Crystal, Space group, Case, Theory, VBM depth below vacuum [eV]
PbMnBr4, P2/m, "sheet, 2 layers", HLE16, 8.52